Computed values

crystal  symmetry  case  functional  remark  result
Ni2MgH3  Cmce, orthorhombic  (110) surface, 4.0 Å slab  HSE  -  density of states within about 0.2 eV of the Fermi level 0.119 states/eV per atom
Sn2Rh2Sr  P4/nmm, tetragonal  -  LDA  doubtful: it includes the strain energy of another functional's geometry  formation energy -0.64 eV/atom
MoN  P3m1  Sb substituting for Mo, 1 in 18  r²SCAN  -  density of states within about 0.4 eV of the Fermi level 0.524 states/eV per atom
SrAgIn2  Cmcm  -  r²SCAN  -  density of states within about 0.4 eV of the Fermi level 0.356 states/eV per atom
Al2Cu2NbTa  Amm2, orthorhombic  neutral Cu vacancy defect (site 3 of 3), 36-atom supercell  r²SCAN  doubtful: the average over energy may be far from the value at the Fermi level itself, and can even change the other way  density of states within about 0.4 eV of the Fermi level 0.657 states/eV per atom
NiTa  P6_3/mmc, hexagonal  Ag-for-Ni substitution, substitution level 1/18  r2SCAN+rVV10  -  density of states within about 0.4 eV of the Fermi level 1.010 states/eV per atom
C54 TiSi2  Fddd, orthorhombic  Bi-for-Ti substitution, substitution level 1/12  r²SCAN  -  density of states within about 0.4 eV of the Fermi level 0.373 states/eV per atom
Ag9Cu  P4/m  (101) surface, 10.1 Å film  r²SCAN  -  mean distance to the nearest neighbour 2.767 Å; distance between the film's outermost nuclei 9.302 Å; shortest distance between two atoms 2.707 Å
NiRhCaSi2  I-4m2, tetragonal  neutral Rh-on-Si antisite defect, 25-atom cell, chemical potentials of the pure elements  GGA-PBEsol  -  formation energy 1.63 eV
Al12Sr  C2/m, monoclinic  Ge-for-Al substitution (site 3 of 3), substitution level 1/24  BEEF-vdW  -  density of states within about 0.4 eV of the Fermi level 0.421 states/eV per atom
HfZrGe2O8  Pm  -  PBEsol0  -  calculated widest gap near the Fermi level 4.524 eV; calculated gap between filled and empty levels 4.524 eV
In4HgP4S  R3m, rhombohedral  (11-20) surface, 8.3 Å slab  N12-SX  -  ionization potential 5.75 eV
In5Ga2Te5Se2  P1  neutral Se vacancy (next to 6 In), 42-atom cell  HSE  -  density of states within about 0.4 eV of the Fermi level 0.324 states/eV per atom
Ti2NbSi3C6  P3m1, trigonal  neutral Si vacancy defect (site 2 of 3), 48-atom supercell  HSE  -  density of states within about 0.4 eV of the Fermi level 0.068 states/eV per atom
alpha2-AlTi3  -  Au-for-Ti substitution, substitution level 1/18  vdW-DF3-opt1  -  substitution energy -0.17 eV
Ga4NiRh3Ca2  P-4m2, tetragonal  -  HSE  -  density of states within about 0.4 eV of the Fermi level 0.293 states/eV per atom
Zn10Ni2Sc  P-1, triclinic  -  TM  -  density of states within about 0.4 eV of the Fermi level 0.429 states/eV per atom
K2CdSbH  P21/m  -  HSE  -  volume 29.4 Å³/atom
Cu7Co  P2/m, monoclinic  -  GGA-PBEsol  -  density of states within about 0.4 eV of the Fermi level 0.556 states/eV per atom; spin polarisation near the Fermi level -40.43 %; largest spin moment on one atom 1.343 μB
Al3Ni2PtCo6  C2/m, monoclinic  neutral Ni vacancy defect, 24-atom cell, chemical potentials of the pure elements  r²SCAN  doubtful  formation energy 1.16 eV
Sn2NbS6  R-3, rhombohedral  sheet, 1 layer thick  GGA-PBEsol  -  density of states within about 0.2 eV of the Fermi level 0.250 states/eV per atom
YAsS  Pnma, orthorhombic  (010) surface, 3.8 Å slab  LDA  -  electron affinity 5.02 eV
CoAlSi  F-43m  -  HSE  -  density of states within about 0.4 eV of the Fermi level 0.487 states/eV per atom
Bi3Ir4SbSe4  R3, rhombohedral  -  r²SCAN  -  electron effective mass 0.31 m_e